First-principles data

Ru(0001)-(2×2) with 0.25 ML of O in hcp sites, Cl atom (bonded to Si; one of 3 alike) of intact adsorbed Si2Cl6, areal coverage of 0.99 per square nanometer; r2SCAN+rVV10 (remark: at best metastable, as a reacted form is lower); r(Cl-Si) 2.04 Å; vertical distance above the highest heavy atom of the adsorbate-free surface 3.5 Å
Si(100)-(2×1) with two F atoms per dimer, one at each end, Cl atom (bonded to Si of the surface) of reacted HfCl4 (split into Cl3FHf (with F from the slab, on F) and Cl (on Si)), areal coverage of 0.85 per square nanometer; r2SCAN+rVV10 (remark: other products may be lower); adsorbate–surface Cl–Si bond length 2.05 Å; vertical distance above the highest heavy atom of the adsorbate-free surface 0.5 Å
α-cristobalite SiO2(101) with 4.9 Cl per nm², surface Cl atom (bonded to Si; level with the surface's top heavy atom; one of 4 alike); r2SCAN+rVV10; r(Cl-Si) 2.02 Å
bare Cu(111), Cl atom (in ClH2Si; bonded to Si) of the adsorbed product of the step SiH2Cl2 → SiH2Cl* + Cl*, coverage 1.14 per nm²; r2SCAN+rVV10 (remark: the product may have lower forms); r(Cl-Si) 2.12 Å; vertical distance above the highest heavy atom of the adsorbate-free surface 2.8 Å
bare TiN(100) surface, Cl atom (in Cl3Si; bonded to Si) of reacted SiCl4 (split into Cl3Si (on Ti) and Cl (on Ti)), areal coverage of 0.86 per square nanometer; r2SCAN+rVV10 (remark: other products may be lower); r(Cl-Si) 2.06 Å; vertical distance above the highest heavy atom of the adsorbate-free surface 4.4 Å
adsorbate-free (111) surface of CoSi$_{2}$ with Si/Co/Si as its top three atomic layers, Cl atom (in C2H6ClSi; bonded to Si) of reacted SiMe2Cl2 (split into C2H6ClSi (on Co) and Cl (on Co and Si)), areal coverage of 0.91 per square nanometer; r2SCAN+rVV10 (remark: other products may be lower); r(Cl-Si) 2.12 Å; vertical distance above the highest heavy atom of the adsorbate-free surface 2.7 Å
bare Mo(110) surface, Cl atom (bonded to Si, and to Mo of the surface; one of 3 alike) of intact adsorbed SiHCl3, areal coverage of 0.89 per square nanometer; r2SCAN+rVV10 (remark: at best metastable, as a reacted form is lower); r(Cl-Si) 2.05 Å; adsorbate–surface Cl–Mo bond length 2.77 Å; vertical distance above the highest heavy atom of the adsorbate-free surface 2.8 Å
Ir(111), with a quarter layer of O in fcc hollows (2×2), Cl atom (in Cl3Si; bonded to Si, and to Ir of the surface) of reacted SiCl4 (split into Cl3Si (on Ir and O) and Cl (on Ir)), coverage 0.98 per nm²; r2SCAN+rVV10 (remark: other products may be lower); r(Cl-Si) 2.13 Å; adsorbate–surface Cl–Ir bond length 2.51 Å; vertical distance above the highest heavy atom of the adsorbate-free surface 1.3 Å
bare non-crystalline Al$_{2}$O$_{3}$, Cl atom (in Cl2Si; bonded to Si; one of 2 alike) of reacted SiCl4 (split into Cl2Si (on O) and 2 × Cl (on Al)), areal coverage of 0.90 per square nanometer; r2SCAN+rVV10 (remark: one small patch, and a learned potential made the glass; other products may be lower); r(Cl-Si) 2.01 Å; vertical distance above the highest heavy atom of the adsorbate-free surface 2.4 Å